amorphous SiO2, one H2 molecule by transition-state theory on r2SCAN+rVV10 (remark: a learned potential made the glass; uncertain by an order of magnitude or more; in some cells one of the path's saddles is unconfirmed, so the barrier may be too low) => base-10 logarithm of the dilute-gas permeability P in mol/(m s Pa) at 200 °C, median across 5 cells -16.7, base-10 logarithm of the dilute-gas permeability P in mol/(m s Pa) at 400 °C, median across 5 cells -15.6, base-10 logarithm of the dilute-gas permeability P in mol/(m s Pa) at 900 °C, median across 5 cells -14.3